Calculated properties

HSE06 hybrid DFT run on 4H-silicon carbide [P63mc], fluorine-vacancy pair (F_C–V_Si), 4H polytype, charge 0, spin 1/2, on the hexagonal site of C and the quasi-cubic site of Si, about C1 symmetry, nucleus: Si with 4 C at 1.83 to 1.90 Å, 1.83 Å from the atom with the most spin, the 2nd highest in isotropic coupling's size of 3 such (remark: the isotropic part lacks core polarization) finished: ²⁹Si A-tensor principal component of least magnitude = 28.5 MHz, ²⁹Si hyperfine parameter A2 (principal values ordered by magnitude) = 28.9 MHz, ²⁹Si HF tensor principal value Aii (largest in magnitude) = 30.2 MHz
HSE06 on r2SCAN+rVV10 geometries run on wurtzite AlN with Gd on 8.33% of the cation sites, (0001) film at -2% biaxial strain, one quasi-random Al44Gd4N48 cell (remark: this method missed its lab check; 4f levels left out) finished: calculated E_gap (counting any defect levels) = 4.96 eV
HSE06 ΔSCF on r2SCAN+rVV10 geometries run on (101)-oriented α-cristobalite SiO2 with a single-silanol surface concentration of 4.9 × 10¹⁴ cm⁻², C atom (in C8H23HfN4; bonded to 3 H and N; C-N 1.45 Å; one of 2 alike) of the adsorbed product of the step O-Hf(NEtMe)3* + Me2NNH2 → O-Hf(NEtMe)2(NHNMe2)* + HNEtMe (earlier: Hf(NEtMe)4 binds at O-H and loses NEtMe as HNEtMe), coverage 0.61 per nm² (remark: its lab check passed, but had no case like this; the product may have lower forms) finished: BE(C 1s) relative to E_vac of the surface prior to adsorption (single-line experimental calibration) = 290.66 eV
ωB97X-D3(BJ) run on gaseous SBr2⁺, doublet, cation of: sulfur dibromide finished: harmonic normal-mode frequency no. 1 of 3 counted from the lowest = 153 cm-1, harmonic normal-mode frequency no. 2 of 3 counted from the lowest = 476 cm-1, harmonic normal-mode frequency no. 3 of 3 counted from the lowest = 514 cm-1
r2SCAN+rVV10//rev-vdW-DF2 run on decomposition of adsorbed RuH(PF3)3 to adsorbed RuH(PF3)2 and adsorbed PF3 on the Ru(0001) surface (remark: the same calculation in rev-vdW-DF2 missed its lab check; an earlier saddle may be higher) finished: Ea from the adsorbed reactant = 0.34 eV
HSE06 hybrid DFT run on diamond cubic silicon, boron-carbon pair (B_Si–C_i), in its lowest form at each charge finished: minimum principal component of the elastic dipole tensor for q = 0 (positive = expansive) = -7.8 eV, intermediate eigenvalue of the elastic dipole tensor in charge state 0 (positive for lattice expansion) = -3.2 eV, highest principal component of the elastic dipole tensor, P_max (charge state 0, positive for expansion of the host) = 7.3 eV
DD-PBE0 run on one N atom replacing one O atom in a-InGaZnO4, at an O site originally bonded to In at 2.06 Å, Zn at 2.16 Å, In at 2.21 Å, In at 2.24 Å (remark: a learned potential made the glass; not checked against measurements, and a related check on crystals missed; a single hole may be bound too weakly; one site in one model; includes a lasting rearrangement of the glass) finished: effective correlation energy U_eff = 0.57 eV
HSE06 hybrid DFT run on zinc-blende ZnSe [F-43m], As on Se's site (remark: a further charge may be stable; not checked against measurements) finished: upper limit of the stable charge-state range = 0.00 e, lowest stable charge state = -1 e
LAK on r2SCAN geometries run on amorphous phase of In-Ga-Zn-O with 1:3:2 cation stoichiometry, In atom (neighbours O at 2.02, 2.05, 2.07 and 2.08 Å; H at 2.25 Å; nearest metal Zn at 2.88 Å; 2.25 Å from the defect) at interstitial H (charge 0; as H on metal; nearest metals In at 2.2 Å, Ga at 2.7 Å, Ga at 2.9 Å, Zn at 3.0 Å and Zn at 3.0 Å) (remark: a learned potential made the glass; this form is never the stable one in HSE06) finished: s contribution to the local spin moment in the PAW sphere = -0.013 electrons, np↑ − np↓ within the atomic PAW sphere = -0.010 electrons, d-projected spin population within the atomic PAW sphere = 0.014 electrons
transition-state theory on rev-vdW-DF2//r2SCAN+rVV10 run on a-Al2O3 with an OH site density of 7.2 sites/nm², reaction [C2H3O2]* + WCl5 → Cl* + [C2H3O2]WCl4* at a full inhibitor layer of acetic acid (bound by AcOH + OH* → C2H3O2* + H2O; 5.4 per nm²), 1.11 nm² cell, gas at 10 Pa (remark: not checked against measurements; from a constrained structure, not a true saddle; one patch of a glass that a learned potential made; other bonds change too; the reference layer relaxed to a lower form; the slab has a lower form; with estimated vibrations) finished: decadic logarithm of the reverse reaction rate constant, k in s⁻¹, at 400 °C = 3.4
transition-state theory on r2SCAN+rVV10 run on TiN(111) surface with a full O monolayer at bulk-continuation N sites, one in three O present as O-H, reaction O-H* + Mo(NMe2)4 → O-Mo(NMe2)3* + HNMe2 (Mo(NMe2)4 = tetrakis(dimethylamido)molybdenum), 0.93 nm² cell, gas at 10 Pa (remark: this method missed its lab check on sticking probabilities; a lower, reacted state exists; from a constrained structure, not a true saddle; with estimated vibrations) finished: Arrhenius activation energy of the surface reaction starting from the adsorbed state at 250 °C = 0.13 eV, log10 of the prefactor of the reaction from the adsorbed state in s⁻¹ at 250 °C = 9.9, decadic logarithm of the rate coefficient in s⁻¹ for reaction out of the adsorbed state at 250 °C = 8.6, lg of the reactive collision probability at the surface at 250 °C = 0.0
r2SCAN molecular dynamics run on bare Pt(111), one impact of a neutral 4 eV Xe atom, incident at 45° from the normal, on a line that passes 1.34 Å from Pt at the top and 1.03 Å from Pt at the top, slab at 0 K (remark: one trajectory, not a mean) finished: final kinetic energy of the remaining atoms after 484 fs = 0.48 eV, potential-energy increase ΔEp in the final frame, at 484 fs = 0.88 eV, cumulative energy removed by heat-bath damping at the end of the run (t = 484 fs) = 0.54 eV